r2SCAN+rVV10 gives AuZn(110) [Pm-3m] deposited on AgInTe2(110) [I-42d] (remark: this method failed a lab check: work of separation) an ideal work of separation of 1.06 J/m2. r2SCAN+rVV10 gives ZnSnP2(110) [I-42d] deposited on BaTiO3(110) [P4mm] an ideal work of separation of 1.16 J/m2, a shortest nearest-neighbour distance across the interface of 2.07 Å and an interface dipole barrier of 1.81 eV. r2SCAN+rVV10 predicts that R-3m Sr3P2O8(0001) on Fm-3m Na2Se(111) has an ideal work of separation of 0.635 J/m2, a shortest nearest-neighbour distance across the interface of 2.25 Å and an interface dipole barrier of -1.80 eV. r2SCAN+rVV10 gives ZrRh3(100) [Pm-3m] deposited on BaMoO3(100) [Pm-3m] an ideal work of separation of 3.61 J/m2, a shortest nearest-neighbour distance across the interface of 2.02 Å and a ΔΦ (ZrRh3 relative to BaMoO3) of 1.26 eV.